First-principles data

At the GGA-PBEsol level, MgSnSi2O7 in C2 shows a mean electron mass of 0.44 m_e. At the HSE12s level, FeGaO4 in I41md (+1.6% biaxial strain in the (001) plane) shows a calculated band gap of 0.00 eV. According to GGA-PBEsol, KSnP in P63mc (remark: without LO-TO splitting) has a top optical phonon of 310 cm-1. At the HSE06 level, MnVSe3 in P21/m ((001) biaxial strain, ε∥ = +2.25%, ε⊥ = 0) shows a net moment of 0.00 μB/atom.